Calculated properties

| Crystal | Symmetry | Case | Functional | Result | experimental value |
|---|---|---|---|---|---|
| ScAl₂N₃ (scandium aluminum nitride) | Cmc2₁ | - | DFT-r2SCAN | electronic permittivity by r2SCAN 5.02 | - |
| TiRu₃O₈ (titanium ruthenium oxide) | Immm | - | DFT-r2SCAN | density 6.28 g/cm³; energy above competing phases 43 meV/atom; cohesive energy 5.54 eV/atom; states at Fermi level 0.21 per eV per atom | - |
| Ti₅ON₄ | C2/m | - | anisotropic Eliashberg theory in r2SCAN | superconducting temperature by anisotropic Eliashberg theory in r2SCAN, with any correction for spin-orbit coupling 13.6 K | - |
| ScRhSe₃ (scandium rhodium selenide) | R3c | - | DFT-r2SCAN | formation energy -1.10 eV per atom | - |
| AgIn2AsTe2 | I-4m2 | - | r2SCAN+rVV10 | magnetic moment 0.00 μB per atom | - |
| HfZrSb (hafnium zirconium antimonide) | Pnma | (101) slab | DFT-r2SCAN | surface energy 1.40 J/m² | - |
| SnGeSeS | R3m | - | DFT-HSE06 | computed band gap 0.44 eV | - |
| Hf4Ru7As6 | P21/m | - | DFT-r2SCAN | volume 16.5 Å³ per atom | - |
| cadmium perrhenate (CdRe₂O₈) | P-3m1 | - | DFT-HSE06 | computed band gap 5.53 eV | - |
| CoGeTe | Pbca | - | r2SCAN+rVV10 | formation energy -0.15 eV per atom | - |
| CuRb₃O₂F₂ | Cmcm | - | r2SCAN+rVV10 | density 4.15 g/cm³; energy above competing phases 28 meV/atom; cohesive energy 3.75 eV/atom | - |
| AgCuIn2S4 | I-4 | - | Boltzmann equation in the hybrid HSE06 | share of the lattice thermal conductivity that is tunnelling between modes at 300 K by the Boltzmann equation in HSE06 3.45 %; ratio of the best direction's lattice thermal conductivity to the worst's at 300 K by the Boltzmann equation in HSE06 1.05; lattice thermal conductivity in its worst direction at 300 K by the Boltzmann equation in HSE06 3.12 W/(m K); mean width of the phonons, as a share of their frequency, at 300 K by the Boltzmann equation in HSE06 2.47 %; mean lattice thermal conductivity in HSE06 at 300 K 3.2 W/(m K) | - |
| trigermanium tetranitride (Ge₃N₄) | R-3m | - | HSE06+D3 | magnetic moment 0.00 μB per atom | - |
| KSr₃Ta₄O₁₂ (potassium strontium tantalum oxide) | P4/mmm | (001) slab | DFT-r2SCAN | surface energy 1.26 J/m² | - |
| BaLa₂ZnS₅ (barium lanthanum zinc sulfide) | I4/mcm | - | DFT-r2SCAN | lattice thermal conductivity along a at 300 K by the Boltzmann equation in r2SCAN 1.39 W/(m K); lattice thermal conductivity along b at 300 K by the Boltzmann equation in r2SCAN 1.39 W/(m K); lattice thermal conductivity along c at 300 K by the Boltzmann equation in r2SCAN 1.40 W/(m K); free path beyond which half of the heat is carried at 300 K by the Boltzmann equation in r2SCAN 17.3 nm; mean lattice thermal conductivity with one isotope of each element at 300 K by the Boltzmann equation in r2SCAN 1.40 W/(m K); share of the heat-carrying phonons' scattering that is by four-phonon collisions at 300 K by the Boltzmann equation in r2SCAN 8.7 % | - |
| dimolybdenum trioxide (Mo₂O₃) | Ia-3 | (110) slab | r2SCAN+U | surface energy 1.44 J/m² | - |
| Nb₂S (niobium sulfide) | P4/mmm | (001) slab | r2SCAN+rVV10 | surface energy 0.33 J/m² | - |
| KAl2GeAs | P63mc | temperature: 300 | r2SCAN+rVV10 | lattice thermal conductivity in its best direction at 300 K by the Boltzmann equation in r2SCAN 8.29 W/(m K); mean lattice thermal conductivity with one isotope of each element at 300 K by the Boltzmann equation in r2SCAN 6.25 W/(m K); share of the heat-carrying phonons' scattering that is by four-phonon collisions at 300 K by the Boltzmann equation in r2SCAN 9.4 %; free path beyond which half of the heat is carried at 300 K by the Boltzmann equation in r2SCAN 25.3 nm; lattice thermal conductivity along a at 300 K by the Boltzmann equation in r2SCAN 8.29 W/(m K); lattice thermal conductivity along b at 300 K by the Boltzmann equation in r2SCAN 8.29 W/(m K) | - |
| VCuCs₂Te₃S | P-1 | - | DFT-HSE06 | computed band gap 1.54 eV | - |
| rutile SnO2 | P42/mnm | temperature: 300, grain: 20 | DFT-HSE06 | lattice thermal conductivity in its best direction at 300 K by the Boltzmann equation in HSE06 61.27 W/(m K); mean lattice thermal conductivity with one isotope of each element at 300 K by the Boltzmann equation in HSE06 49.53 W/(m K); share of the heat-carrying phonons' scattering that is by four-phonon collisions at 300 K by the Boltzmann equation in HSE06 3.3 %; free path beyond which half of the heat is carried at 300 K by the Boltzmann equation in HSE06 83.7 nm; lattice thermal conductivity along a at 300 K by the Boltzmann equation in HSE06 39.71 W/(m K); lattice thermal conductivity along b at 300 K by the Boltzmann equation in HSE06 39.71 W/(m K) | thermal conductivity 55 W/(m K) (rutile, in the basal plane) |
| AgCu₂Sc₃Se₆ (silver copper scandium selenide) | P31m | temperature: 900, bands: hse06, carriers: electrons, doping: 19 | r2SCAN's bands fitted to HSE06's (with spin-orbit coupling) | band gap of the bands used, in HSE06 with spin-orbit coupling 1.64 eV | - |
| K₂WO₆Te | P2₁3 | - | DFT-HSE06 | computed band gap 4.74 eV | - |
| ZrSnS (zirconium tin sulfide) | P4/nmm | (201) slab | r2SCAN+rVV10 | work function 4.63 eV | - |
| In₃CsSb₂Te₂ | I-4m2 | - | r2SCAN+rVV10 | bulk modulus 31 GPa | - |
| Li3Ag4Fe2Cr3O16 | Cm | - | r2SCAN+U | density 4.93 g/cm³ | - |
| BiHgCaNaKP | Pmc2₁ | - | r2SCAN+rVV10 | magnetic moment 0.00 μB per atom | - |
| Mn2Ni8Ga3Al2Si | R3m | - | DFT-r2SCAN | density 7.70 g/cm³; energy above competing phases 87 meV/atom; cohesive energy 4.42 eV/atom; states at Fermi level 0.46 per eV per atom | - |
| AlLiGeO₄ | Imma | - | DFT-HSE06 | formation energy -2.38 eV per atom | - |
| Lu₄C₃ (lutetium carbide) | I-43d | - | TASK | computed excess of the least direct gap over the band gap in TASK 0.00 eV | - |
| YMgB4 | Cmmm | - | DFT-r2SCAN | density 4.01 g/cm³; energy above competing phases 87 meV/atom; cohesive energy 5.56 eV/atom; states at Fermi level 0.13 per eV per atom | - |
| CdI2-type anhydrous magnesium chloride | - | - | HSE06+D3 | frequency of the strongest Raman line in HSE06 254 cm⁻¹; scattering efficiency of the strongest Raman line above 50 cm⁻¹ in HSE06 100.5 10⁻⁹ per cm and steradian; scattering efficiency of all the Raman lines above 50 cm⁻¹, longitudinal ones aside, in HSE06 108.7 10⁻⁹ per cm and steradian; share of the strongest Raman line in the spectrum's area, in HSE06 93 %; highest vibration at Γ, without the longitudinal shift, in HSE06 356 cm⁻¹ | - |
| InSbTe | Pnma | temperature: 600, bands: hse06, carriers: electrons, doping: 19 | perturbation theory (r2SCAN) | electronic permittivity, as AMSET was given it 11.8 | - |